Simulation summary

[DFT (r2SCAN)] Ba3GaO5 (Pnma): density = 5.86 g/cm³, energy above competing phases = 98 meV/atom, cohesive energy = 5.05 eV/atom, states at Fermi level = 0.18 per eV per atom
[r2SCANh] Sr2Nb5O9 (P4/mmm, no. 123): formation energy = -2.8 eV/atom
[DFT (r2SCAN)] MgCr2O4 (magnesium chromite) (Fd-3m, no. 227): free path beyond which half of the heat is carried at 300 K by the Boltzmann equation in r2SCAN = 226.3 nm, share of the heat-carrying phonons' scattering that is by four-phonon collisions at 300 K by the Boltzmann equation in r2SCAN = 4.0 %
[DFT-PBEsol] Y2Ni3Ir (0001) surface (R-3m, no. 166), without spin polarization: surface energy = 1.9 J/m2
[DFT (r2SCAN)] PtS-type platinum monoxide (210) surface: surface energy = 1.2 J/m2
[hybrid DFT (HSE06)] SrAg3F6 (P21/c, no. 14): computed band gap = 1.6 eV
[hybrid DFT (HSE06)] HgZn2S3 (Cmc21, no. 36): computed band gap = 2.2 eV
[Boltzmann equation in r2SCAN, with Ag's mass set to 197] AgCdO2 (P-1, no. 2), temperature: 300, grain: 20, mass of: Ag, mass: 197.0: mean lattice thermal conductivity in grains of 20 nm at 300 K by the Boltzmann equation in r2SCAN, with one element's mass changed = 2.61 W/(m K)
[hybrid DFT (HSE06)] HgZr2O5 (Cmcm, no. 63) (remark: without LO-TO splitting): highest zone-center phonon = 713 cm-1
[derived from AMSET without the carriers' screening of phonons (r2SCAN's bands fitted to HSE06's, with spin-orbit coupling), and from the phonons' Boltzmann equation (r2SCAN)] LiScS2 (R-3m, no. 166): peak figure of merit with electrons at 900 K for the lattice scaled from 300 K = 0.509
[r2SCAN+rVV10] La4Mn3RuSi4 (P-4m2, no. 115): volume = 21 Å³/atom
[r2SCAN+U] Na2O (disodium oxide) (Fm-3m, no. 225): share of the positive part of the expansion at 300 K that modes with a negative Grüneisen parameter cancel, by r2SCAN+U = 0.00 %, mean linear thermal expansion at 300 K in the full quasi-harmonic approximation by r2SCAN+U = 29.6 10⁻⁶/K, product of Young's modulus and the square of r2SCAN+U's mean linear expansion at 300 K = 57.8 J/(m³ K²)